DFT results

Calculations on the reaction HCOOH* + O* → HCOO* + OH* on Ru(10-11) with harmonic transition-state theory on optB88-vdW//rev-vdW-DF2 (remark: the same calculation in rev-vdW-DF2 missed its lab check on barriers) yield a log10 of the forward rate constant in s⁻¹ at 200 °C, per site at unit coverages of 13.0, a log10 of the forward rate constant in s⁻¹ at 300 °C, per site at unit coverages of 13.1, a log10 of the forward rate constant in s⁻¹ at 400 °C, per site at unit coverages of 13.1 and a base-10 logarithm of the per-site reverse rate constant in s⁻¹ at 300 °C and unit coverages of 7.5.
Calculations on Mo(C₆H₆)₂* → Mo(C₆H₆)* + C₆H₆* on NH-precovered Mo(110) (4.6 NH/nm²) (slab area 1.75 × 10⁻¹⁴ cm² per cell) with harmonic transition-state theory on r²SCAN+rVV10//rev-vdW-DF2 (remark: the same calculation in rev-vdW-DF2 missed its lab check on clean surfaces' barriers; the saddle is mainly another motion than the bond's breaking; may be too fast, as any rise to the separated fragments isn't counted) yield a log10 k_f(200 °C) in s⁻¹ of 0.3, a log10 k_f(300 °C) in s⁻¹ of 2.5 and a log10 k_f(400 °C) in s⁻¹ of 4.0.